{"compound": "interstitial Y atom in hydrogenated amorphous silicon containing 10 at.% hydrogen", "system": "+1 charge state, Fermi level at the middle of the gap, averaged over supercells using the most stable site in each", "method": "HSE06 on r²SCAN geometries", "remark": "not checked against measurements; a learned potential made the glass; the glass settled further in some cells", "solution energy relative to an isolated Y atom [eV]": -5.20}
{"compound": "abstraction reaction Si(CH3)4 + H → Si(CH2)(CH3)3 + H2 in the gas phase", "method": "ωB97X-D3(BJ)", "reaction entropy change ΔS at 298 K and a pressure of 1 bar [J/(mol K)]": 48.9, "ΔZPVE from reactants to products [kJ mol⁻¹]": -9.9}
{"compound": "low-density a-InGaZnO4 (ρ = 5.24 g/cm³)", "system": "O atom (neighbours Ga at 1.83 Å (which has 4 O), In at 2.06 Å (5 O), In at 2.08 Å (6 O); 2.65 Å from the defect) at an O vacancy holding one H (charge -1; as H on metal; the missing O was bonded to 1 In, 1 Ga and 1 Zn; nearest metals Ga at 1.5 Å, Zn at 1.7 Å, In at 2.3 Å, Zn at 3.0 Å and Zn at 3.3 Å)", "method": "LAK on r²SCAN geometries", "remark": "such values missed their lab check; a learned potential made the glass; it may ionize in a larger cell; metals trap two of the electrons, and in HSE06 such forms are almost never as stable as charge +1", "oxygen-17 quadrupolar coupling C_Q [MHz]": 5.63, "ηQ": 0.09}
{"compound": "bare Ag(111) slab", "system": "C atom (in C2H5Zn; bonded to 2 H, C and Zn) of the adsorbed product of the step ZnEt2 → ZnEt* + Et*, adsorbate coverage of 0.87 per nm²", "method": "r²SCAN+rVV10", "remark": "the product may have lower forms", "bond length d(C-H) [angstrom]": 1.09, "bonded C–C distance [angstrom]": 1.53, "bond length d(C-Zn) [angstrom]": 1.96, "z coordinate relative to the highest non-hydrogen atom of the slab without adsorbate [angstrom]": 3.9}